Calculated properties

| formula | symmetry | case | theory | remark | substitution energy [eV] |
|---|---|---|---|---|---|
| NbMoCr4 intermetallic | No. 216 | molybdenum-site tungsten, substitution level 1/4 | r²SCAN | - | -0.13 |
| Ti2Ag | I4/mmm | Hf substituting for Ag, 1 in 9 | r2SCAN+SOC | doubtful: it includes the strain energy of another functional's geometry | 0.99 |
| Cd7Se3Te4 | No. 1 | tellurium-site bromine (site 2 of 4), substitution level 1/8 | HSE06 | doubtful: it includes the strain energy of another functional's geometry | 0.66 |
| InSb2Se3 | P-3m1 | As substituting for Sb (3-fold site), 1 in 12 | optPBE-vdW | - | -0.08 |
| Ba2AgIn7 intermetallic | No. 21 | indium-site tin (site 1 of 5), substitution level 1/21 | r²SCAN | - | 0.15 |
| Mn5Si3-type Y5Si3 | - | silicon-site antimony, substitution level 1/12 | r2SCAN+SOC | doubtful: it includes the strain energy of another functional's geometry | -0.83 |
| HfPd2In intermetallic | No. 123 | indium-site aluminum, ε_biaxial = +1.6%, strain plane (001) in the ordered-cell basis, doping level 1/8 | r²SCAN | doubtful: it includes the strain energy of another functional's geometry | -0.02 |
| GdH2O2Cl | No. 11 | gadolinium-site lanthanum, substitution level 1/4 | r²SCAN | - | -0.29 |
| L12 TiPt3 | No. 221 | titanium-site cerium, substitution level 1/8 | r²SCAN | - | 0.30 |
| Sc2Ag3Ga2 intermetallic | No. 12 | gallium-site zinc, substitution level 1/8 | r²SCAN | - | 0.32 |
| Li2MnBr5 (lithium manganese bromide) | No. 8 | manganese-site nickel, substitution level 1/4 | r2SCAN+rVV10 | - | 2.23 |
| YScAl2N4 (yttrium scandium aluminum nitride) | No. 160 | yttrium-site lead, substitution level 1/4 | PBEsol | - | 5.88 |
| orthorhombic SiAs2 | - | silicon-site indium (site 1 of 2), substitution level 1/16 | LDA | doubtful: it includes the strain energy of another functional's geometry | 0.65 |
| Ca2Ni3As4 (calcium nickel arsenide) | No. 99 | arsenic-site phosphorus (5-fold site), substitution level 1/16 | MACE-MPA-0 (machine-learned potential) | - | -0.47 |
| Sn3Ge2Si7 | No. 6 | germanium-site aluminum (next to 2 Si and 2 Sn), substitution level 1/4 | LDA | doubtful: it includes the strain energy of another functional's geometry | 0.42 |
| MgLaAg2 intermetallic | No. 194 | silver-site indium, substitution level 1/16 | PET-OMAD-S (machine-learned potential) | - | -0.48 |
| SrTa4O11 | P6322 | Cu substituting for Ta (site 1 of 2), 1 in 8 | PBEsol | - | 12.37 |
| SC16 GaAs | - | gallium-site tellurium, substitution level 1/32 | r2SCAN+D4+SOC | doubtful: it includes the strain energy of another functional's geometry | 2.20 |
| VSe | Cmcm | Mo substituting for V, 1 in 16 | HSE06 | doubtful: it includes the strain energy of another functional's geometry | 3.19 |
| CaLa2Ag6 | P6/mmm | Zr substituting for La, 1 in 6 | PBEsol | - | 1.05 |
| MgHg2Te3 (magnesium mercury telluride) | No. 156 | tellurium-site bismuth (site 3 of 6), substitution level 1/18 | HSE06 | doubtful: it includes the strain energy of another functional's geometry | 1.82 |
| CsCl-type RhAl | - | aluminum-site bismuth, substitution level 1/16 | WC | doubtful: it includes the strain energy of another functional's geometry | 4.90 |
| Ba2Pt5Si | I4mm | In substituting for Si, 1 in 4 | PBEsol | - | 2.07 |
| Ti4VAl2C3 (titanium vanadium aluminum carbide) | No. 160 | carbon-site silicon (site 2 of 3), substitution level 1/12 | r2SCAN+D3(BJ) | doubtful: it includes the strain energy of another functional's geometry | 4.24 |
| TiGeO4 | No. 26 | oxygen-site selenium (next to 2 Ge and 1 Ti), substitution level 1/16 | LDA | doubtful: it includes the strain energy of another functional's geometry | 3.84 |
| H6AlO4I | No. 15 | iodine-site sulfur, substitution level 1/4 | PBEsol | - | 2.66 |
| chalcopyrite CuInTe2 | - | indium-site thallium, substitution level 1/10 | r2SCAN+D3(BJ)-ATM | - | 0.79 |
| In7AsSb6 | No. 119 | indium-site mercury (site 2 of 4), substitution level 1/14 | PET-OMat-S+D3(BJ) (machine-learned potential) | - | 0.66 |
| La2PdAgSb4 (lanthanum palladium silver antimonide) | No. 115 | palladium-site lithium, substitution level 1/4 | PET-OMAD-S (machine-learned potential) | - | -0.07 |
| TiSe2 (titanium selenide) | No. 12 | titanium-site indium, substitution level 1/12 | rVV10 | - | 2.84 |
| BaAuAl2Ge (barium gold aluminum germanide) | No. 107 | germanium-site antimony, substitution level 1/5 | PBEsol | - | -0.07 |
| SrFe2P4 | I4/mmm | Se substituting for P, 1 in 16 | HSE06 | - | 0.90 |